Computed values

6-layer stack of BN in Ab Bc Ab Bc Ca Ab stacking, sites lettered from the bottom, anions in capitals by rev-vdW-DF2 (remark: not checked against measurements) => average electrostatic potential at the atoms of layer 2 relative to those of layer 1 (layers numbered from the bottom) 157.1 mV, average electrostatic potential at the atoms of layer 3 relative to those of layer 2 (layers numbered from the bottom) -128.9 mV, average electrostatic potential at the atoms of layer 4 relative to those of layer 3 (layers numbered from the bottom) 136.5 mV, average electrostatic potential at the atoms of layer 5 relative to those of layer 4 (layers numbered from the bottom) 139.9 mV, average electrostatic potential at the atoms of layer 6 relative to those of layer 5 (layers numbered from the bottom) 108.0 mV
6-layer WSe2 stacked AbA BcB AbA BcB CaC AbA from bottom to top, sites lettered from the bottom, anions in capitals by HSE06 on r2SCAN+rVV10 geometries (remark: not checked against measurements) => average electrostatic potential at the atoms of layer 2 relative to those of layer 1 (layers numbered from the bottom) -36.0 mV, average electrostatic potential at the atoms of layer 3 relative to those of layer 2 (layers numbered from the bottom) 44.4 mV, average electrostatic potential at the atoms of layer 4 relative to those of layer 3 (layers numbered from the bottom) -45.4 mV, average electrostatic potential at the atoms of layer 5 relative to those of layer 4 (layers numbered from the bottom) -46.3 mV, average electrostatic potential at the atoms of layer 6 relative to those of layer 5 (layers numbered from the bottom) -52.2 mV
4-layer GaSe with AbbA BccB CbbC BaaB stacking, sites lettered from the bottom, anions in capitals by rev-vdW-DF2 (remark: not checked against measurements) => average electrostatic potential at the atoms of layer 2 relative to those of layer 1 (layers numbered from the bottom) -13.0 mV, average electrostatic potential at the atoms of layer 3 relative to those of layer 2 (layers numbered from the bottom) 1.5 mV, average electrostatic potential at the atoms of layer 4 relative to those of layer 3 (layers numbered from the bottom) -37.7 mV
a 6-layer stack of MoS2 in AbA CaC BcB CaC AbA BcB stacking, sites lettered from the bottom, anions in capitals by HSE06 on r2SCAN+rVV10 geometries (remark: not checked against measurements) => average electrostatic potential at the atoms of layer 2 relative to those of layer 1 (layers numbered from the bottom) 56.7 mV, average electrostatic potential at the atoms of layer 3 relative to those of layer 2 (layers numbered from the bottom) 51.0 mV, average electrostatic potential at the atoms of layer 4 relative to those of layer 3 (layers numbered from the bottom) -50.9 mV, average electrostatic potential at the atoms of layer 5 relative to those of layer 4 (layers numbered from the bottom) -51.7 mV, average electrostatic potential at the atoms of layer 6 relative to those of layer 5 (layers numbered from the bottom) -56.7 mV
5L MoSe2 (AbA BcB AbA CaC AbA), sites lettered from the bottom, anions in capitals by HSE06 on r2SCAN+rVV10 geometries (remark: not checked against measurements) => average electrostatic potential at the atoms of layer 2 relative to those of layer 1 (layers numbered from the bottom) -36.9 mV, average electrostatic potential at the atoms of layer 3 relative to those of layer 2 (layers numbered from the bottom) 46.5 mV, average electrostatic potential at the atoms of layer 4 relative to those of layer 3 (layers numbered from the bottom) 46.5 mV, average electrostatic potential at the atoms of layer 5 relative to those of layer 4 (layers numbered from the bottom) -53.1 mV